Simulation summary

Task: estimate the r2SCAN result for monoclinic Th₂C₂Te (C2/c, No. 15).
Answer: bulk modulus K 91 GPa